{"compound": "one Fe atom on free-standing pristine monolayer 1T-PtSe2", "method": "RPBE on r2SCAN+rVV10 geometries", "remark": "the same calculation in r2SCAN+rVV10 missed its lab check", "E_sheet + E_free atom − E_sheet+atom at the most stable site [eV]": 2.41}
{"compound": "In adatom on a free-standing 1T-PtS2 monolayer with a nearest-neighbour S divacancy across the layer, one vacancy in the top and one in the bottom face", "method": "rev-vdW-DF2 on r2SCAN+rVV10 geometries", "remark": "the same calculation in r2SCAN+rVV10 missed its lab check; the empty opening is metastable", "E_sheet + E_free atom − E_sheet+atom at the most stable site [eV]": 2.94, "transition-state energy for penetration relative to the free atom [eV]": -1.22, "most favourable site energy, adatom on the perfect sheet taken as zero [eV]": -1.35, "energy at the through-sheet saddle point with respect to an adatom on the defect-free sheet [eV]": 0.37}
{"compound": "one Na adatom on free-standing monolayer 1H-MoS2 with a 21.8° pentagon-heptagon tilt boundary containing S-S bonds", "method": "rev-vdW-DF2 on r2SCAN+rVV10 geometries", "remark": "the same calculation in r2SCAN+rVV10 missed its lab check", "E_sheet + E_free atom − E_sheet+atom at the most stable site [eV]": 2.25, "transition-state energy for penetration relative to the free atom [eV]": 0.89, "most favourable site energy, adatom on the perfect sheet taken as zero [eV]": -1.06, "energy at the through-sheet saddle point with respect to an adatom on the defect-free sheet [eV]": 2.08}
{"compound": "Cu", "space_group": "Fm-3m", "system": "Si-H pair (Si on Cu's site and interstitial H), 108-site supercell, 3.16 Å apart, sharing 3 host neighbours, H beside 6 Cu", "method": "r2SCAN meta-GGA", "remark": "not checked against measurements", "binding energy Eb (positive values indicate an attractive interaction) [eV]": -0.022}
{"compound": "Ag adatom on free-standing graphene with a 21.8° tilt grain boundary of pentagon-heptagon pairs", "method": "HSE06+rVV10 on r2SCAN+rVV10 geometries", "remark": "the same calculation in r2SCAN+rVV10 missed its lab check", "E_sheet + E_free atom − E_sheet+atom at the most stable site [eV]": 0.23, "transition-state energy for penetration relative to the free atom [eV]": 8.26, "most favourable site energy, adatom on the perfect sheet taken as zero [eV]": -0.05, "energy at the through-sheet saddle point with respect to an adatom on the defect-free sheet [eV]": 8.44}
{"compound": "K adatom on a free-standing InSe monolayer containing a single top-layer Se vacancy", "method": "rev-vdW-DF2 on r2SCAN+rVV10 geometries", "remark": "the same calculation in r2SCAN+rVV10 missed its lab check", "E_sheet + E_free atom − E_sheet+atom at the most stable site [eV]": 2.23, "transition-state energy for penetration relative to the free atom [eV]": 0.87, "most favourable site energy, adatom on the perfect sheet taken as zero [eV]": -0.51, "energy at the through-sheet saddle point with respect to an adatom on the defect-free sheet [eV]": 2.59}
{"compound": "one Fe atom on suspended single-layer 1H-WS2 with two vertically aligned S vacancies, one per face", "method": "r2SCAN+rVV10", "remark": "this method missed its lab check", "E_sheet + E_free atom − E_sheet+atom at the most stable site [eV]": 3.43, "transition-state energy for penetration relative to the free atom [eV]": -0.28, "energy at the most stable site relative to bulk Fe [eV]": 1.46, "ETS for penetration vs. bulk Fe [eV]": 4.60, "most favourable site energy, adatom on the perfect sheet taken as zero [eV]": -1.78, "energy at the through-sheet saddle point with respect to an adatom on the defect-free sheet [eV]": 1.37}
{"compound": "one Sb atom on a freestanding ML h-BN membrane with a tetra-vacancy (N site and its three nearest-neighbour sites empty)", "method": "RPBE on r2SCAN+rVV10 geometries", "remark": "the same calculation in r2SCAN+rVV10 missed its lab check", "E_sheet + E_free atom − E_sheet+atom at the most stable site [eV]": 4.63, "most favourable site energy, adatom on the perfect sheet taken as zero [eV]": -4.75}
{"compound": "Pt single atom on pristine 1H-phase WSe2 monolayer, free-standing", "method": "r2SCAN+rVV10", "remark": "this method missed its lab check", "E_sheet + E_free atom − E_sheet+atom at the most stable site [eV]": 2.69, "transition-state energy for penetration relative to the free atom [eV]": -0.23, "energy at the most stable site relative to bulk Pt [eV]": 3.42, "ETS for penetration vs. bulk Pt [eV]": 5.88}
{"compound": "single Sb atom on S-deficient freestanding monolayer 1T-TiS2, one S atom removed from the top surface", "method": "rev-vdW-DF2 on r2SCAN+rVV10 geometries", "remark": "the same calculation in r2SCAN+rVV10 missed its lab check", "E_sheet + E_free atom − E_sheet+atom at the most stable site [eV]": 2.50, "transition-state energy for penetration relative to the free atom [eV]": 0.36, "most favourable site energy, adatom on the perfect sheet taken as zero [eV]": -0.61, "energy at the through-sheet saddle point with respect to an adatom on the defect-free sheet [eV]": 2.25}
{"compound": "single Mo adatom on free-standing pristine monolayer h-BN under 2% biaxial tensile strain", "method": "RPBE on r2SCAN+rVV10 geometries", "remark": "the same calculation in r2SCAN+rVV10 missed its lab check", "E_sheet + E_free atom − E_sheet+atom at the most stable site [eV]": -0.13, "transition-state energy for penetration relative to the free atom [eV]": 5.19}
{"compound": "one Sr atom on free-standing monolayer h-BN with an isolated B vacancy, rim-substituted by 3 O atoms", "method": "r2SCAN+rVV10", "remark": "this method missed its lab check", "E_sheet + E_free atom − E_sheet+atom at the most stable site [eV]": 0.73, "transition-state energy for penetration relative to the free atom [eV]": 3.13, "energy at the most stable site relative to bulk Sr [eV]": 1.25, "ETS for penetration vs. bulk Sr [eV]": 5.11, "most favourable site energy, adatom on the perfect sheet taken as zero [eV]": -0.50, "energy at the through-sheet saddle point with respect to an adatom on the defect-free sheet [eV]": 3.36}